Simulation summary

gaseous osmium tetroxide (OsO4), Os atom (bonded to 4 O), isolated molecule; all-electron r2SCAN ΔSCF on r2SCAN+rVV10 geometries (remark: its lab check passed, but lacked some of these elements; less sure for a transition metal in a compound); core-level Os 4f7/2 binding-energy shift (relative to Os bonded to 10 C in gaseous OsCp2): 8.63 eV